DFT results

Within MS2, K5AgSe3 in P-62m, No. 189 (remark: doubtful) is found to have a hole mass (harmonic mean over directions) of 4.312 m_e. Within DFT-PBE, CsAlSeTe in Fmmm, No. 69 (-1.5% uniaxial strain along [010]) is found to have a hole mass (harmonic mean over directions) of 0.566 m_e, an energy relative to the unstrained cell of 0.461 meV/atom and a uniaxial stress, positive in tension of -0.261 GPa.